Calculated properties

- cubic GdCu4Ag (F-43m): DFT (r2SCAN) unscreened plasma energy of free electrons 3.34 eV, lowest plasmon 10.27 eV, plasmonic quality −ε1/ε2 at 633 nm 0.29, sunlight absorbed by an opaque piece 38 %, daylight through a 10 nm film 27 %, mean interband ε2 from 800 to 2500 nm 34
- CaPd3Al2 (P6/mmm): DFT (r2SCAN) unscreened plasma energy of free electrons 5.26 eV, least unscreened plasma energy over polarisations 2.66 eV, lowest plasmon 10.64 eV, plasmonic quality −ε1/ε2 at 633 nm 1.3, sunlight absorbed by an opaque piece 31 %, daylight through a 10 nm film 41 %
- Ba2Pd4CuGe3 (P-4m2): DFT (r2SCAN) unscreened plasma energy of free electrons 4.39 eV, least unscreened plasma energy over polarisations 3.00 eV, lowest plasmon 12.06 eV, plasmonic quality −ε1/ε2 at 633 nm 0.47, sunlight absorbed by an opaque piece 39 %, daylight through a 10 nm film 42 %
- orthorhombic Y6Zn5Si (Cmmm): DFT (r2SCAN) unscreened plasma energy of free electrons 2.85 eV, least unscreened plasma energy over polarisations 2.47 eV, lowest plasmon 13.20 eV, sunlight absorbed by an opaque piece 46 %, daylight through a 10 nm film 23 %, width of hyperbolic range 0.00 eV
- Ca4InSi (C2/c): DFT (r2SCAN) unscreened plasma energy of free electrons 2.29 eV, least unscreened plasma energy over polarisations 0.52 eV, lowest plasmon 10.93 eV, plasmonic quality −ε1/ε2 at 633 nm 0.52, sunlight absorbed by an opaque piece 44 %, daylight through a 10 nm film 41 %
- tetragonal TaNi2Au (I-4m2): DFT (r2SCAN) unscreened plasma energy of free electrons 3.67 eV, least unscreened plasma energy over polarisations 2.10 eV, lowest plasmon 13.58 eV, sunlight absorbed by an opaque piece 46 %, daylight through a 10 nm film 14 %, width of hyperbolic range 0.00 eV
- tetragonal BaPd2InGe (P4/nmm): DFT (r2SCAN) unscreened plasma energy of free electrons 4.40 eV, least unscreened plasma energy over polarisations 3.50 eV, lowest plasmon 11.68 eV, plasmonic quality −ε1/ε2 at 633 nm 0.58, sunlight absorbed by an opaque piece 36 %, daylight through a 10 nm film 42 %
- orthorhombic Ti3CrCo2 (Cmmm): DFT (r2SCAN) unscreened plasma energy of free electrons 4.21 eV, least unscreened plasma energy over polarisations 3.85 eV, lowest plasmon 16.20 eV, sunlight absorbed by an opaque piece 44 %, daylight through a 10 nm film 19 %, width of hyperbolic range 0.00 eV
- monoclinic Y2CuS4 (P2_1/m): DFT (r2SCAN) unscreened plasma energy of free electrons 3.24 eV, least unscreened plasma energy over polarisations 0.10 eV, lowest plasmon 18.10 eV, interband onset 1.30 eV, sunlight absorbed by an opaque piece 65 %, daylight through a 10 nm film 71 %
- tetragonal CaLa2MgNi (P4/mmm): DFT (r2SCAN) unscreened plasma energy of free electrons 3.31 eV, least unscreened plasma energy over polarisations 2.89 eV, lowest plasmon 10.39 eV, plasmonic quality −ε1/ε2 at 633 nm 0.23, sunlight absorbed by an opaque piece 41 %, daylight through a 10 nm film 30 %
- tetragonal HfZrAl2 (P4/mmm): DFT (r2SCAN) unscreened plasma energy of free electrons 5.23 eV, least unscreened plasma energy over polarisations 4.85 eV, lowest plasmon 16.65 eV, sunlight absorbed by an opaque piece 43 %, daylight through a 10 nm film 29 %, width of hyperbolic range 0.00 eV
- tetragonal La2Ni2In (P4/mbm): DFT (r2SCAN) unscreened plasma energy of free electrons 3.61 eV, least unscreened plasma energy over polarisations 3.35 eV, lowest plasmon 12.28 eV, plasmonic quality −ε1/ε2 at 633 nm 0.14, sunlight absorbed by an opaque piece 39 %, daylight through a 10 nm film 24 %